Calculated properties

PBEsol on rescaled r2SCAN geometries predicts that the Cl–Cl complex, with each Cl sitting off-centre in its own Ru vacancy, in Ru (P63/mmc) (96-site cell, d = 2.84 Å (sites 2.71 Å apart), no host neighbours in common, CN(Cl–Ru) = 3 for each Cl) (remark: the same calculation in r2SCAN missed its lab check on indium's pairs in Cu and Ag; may include binding to the vacancy beside Cl) has an E_bind (> 0 attractive, < 0 repulsive) of 1.030 eV.
PBEsol on rescaled r2SCAN geometries gives interstitial H paired with Ta substituting for Mo in Mo (Im-3m) (supercell with 108 lattice sites) (remark: not checked against measurements) a binding energy Eb in the most energetically favorable arrangement identified (positive values indicate attraction) of 0.050 eV.
RPBE-D3(0) on r2SCAN+rVV10 geometries predicts that one Si atom on free-standing graphene with a trivacancy (remark: barely checked against measurements) has a binding energy at the most stable site (relative to the free atom, positive if bound) of 6.93 eV and an energy relative to an adatom on the pristine sheet, at its deepest site of -6.50 eV.
HSE06+rVV10 on r2SCAN+rVV10 geometries predicts that Sr single atom + 2 V_S2 (adjacent columns) in free-standing 1H-WS2 monolayer (remark: the same calculation in r2SCAN+rVV10 missed its lab check) has a binding energy at the most stable site, relative to the free atom (positive = bound) of 4.16 eV, an ETS − E_free atom for penetration through the sheet of 0.67 eV, an energy at the most stable site relative to an adatom on the pristine sheet of -3.11 eV and a relative energy of the pass-through transition state (zero: adatom on pristine sheet) of 1.72 eV.